Simulation summary

bixbyite indium oxide (Ia-3), arsenic dopant on an oxygen site, relaxed off-site As, interstitial–vacancy-like configuration, defect charge +3 | PBEsol | 2nd shortest As–In distance, counting neighbors of As and of its unrelaxed position 2.85 angstrom | As–In stretching force constant for the 2nd nearest In atom among the neighbors of As and of its initial site 3.2 eV/Å² | As–In distance for the 3rd nearest In atom among the neighbors of As and of its initial site 3.44 angstrom | longitudinal spring constant between arsenic and its 3rd nearest indium atom among the neighbors of its relaxed and initial positions 0.7 eV/Å² | 4th shortest As···In contact distance among In atoms adjacent to As or to its initial position 3.75 angstrom | stretching constant k(As–In) for the 4th nearest In among atoms neighboring As or its starting site 0.5 eV/Å²